First-principles data

Compound & Symmetry & Case & Functional & Remark & Fermi contact hyperfine coupling of ²⁰⁹Bi [MHz] & Anisotropic ²⁰⁹Bi hyperfine constant b (A∥ = a + 2b) [MHz] \\
\hline
monoclinic ZrO2 & P21/c & Bi incorporated on the Zr sublattice, charge 0, spin 1/2, about C1 symmetry, nucleus: Bi with 7 O at 2.13 to 2.43 Å, part of the defect and with the most spin & HSE06 hybrid DFT & this charge is never the stable one; the isotropic part lacks core polarization & 29547 & 24.9 \\